DFT results

| Compound | Symmetry | Method | Volume [Å³/atom] |
|---|---|---|---|
| Cu2Ca3Ge3 | Cmcm, #63 | DFT (r2SCAN) | 20.4 |
| YCu3 | Cmcm | DFT (r2SCAN) | 16.0 |
| AsTeSe | P21/c, #14 | HSE06+D3 | 26.1 |
| Bi5Sr8I | I-4, #82 | r²SCAN+rVV10 | 37.1 |
| P2-CoNaO2 | - | r²SCAN+U | 9.3 |
| Cu3Ra2O5 | Cmmm, #65 | r²SCAN+U | 15.9 |
| K2La2O(BO3)2 | P21/c | DFT (r2SCAN) | 14.2 |
| SnZr8 | Cmcm, #63 | DFT (r2SCAN) | 23.0 |